Mn<sub>4</sub>NiSb<sub>4</sub> (P6<sub>3</sub>/mmc) by r2SCAN meta-GGA => average surface energy of the equilibrium crystal shape 0.67 J m⁻², relative area of the most exposed facet family in the Wulff construction 56 %, flatness of the equilibrium crystal habit 1.31, elongation of the equilibrium crystal habit 1, sphericity of the equilibrium crystal shape 0.93, formation energy at a particle size of 5 nm -0.084 eV per atom
CsCaSb (P4/nmm) by r2SCAN+rVV10 => average surface energy of the equilibrium crystal shape 0.34 J m⁻², relative area of the most exposed facet family in the Wulff construction 51 %, flatness of the equilibrium crystal habit 2.57, elongation of the equilibrium crystal habit 1, sphericity of the equilibrium crystal shape 0.79, formation energy at a particle size of 5 nm -0.894 eV per atom
gamma-calcium sulphate (P6<sub>2</sub>22) by r2SCAN+rVV10 => average surface energy of the equilibrium crystal shape 0.56 J m⁻², relative area of the most exposed facet family in the Wulff construction 62 %, flatness of the equilibrium crystal habit 1, elongation of the equilibrium crystal habit 1.59, sphericity of the equilibrium crystal shape 0.89, formation energy at a particle size of 5 nm -2.352 eV per atom
VNi<sub>4</sub>Cu<sub>2</sub>Pb (I-4m2) by r2SCAN meta-GGA => average surface energy of the equilibrium crystal shape 0.62 J m⁻², relative area of the most exposed facet family in the Wulff construction 77 %, flatness of the equilibrium crystal habit 6.37, elongation of the equilibrium crystal habit 1, sphericity of the equilibrium crystal shape 0.56, formation energy at a particle size of 5 nm 0.060 eV per atom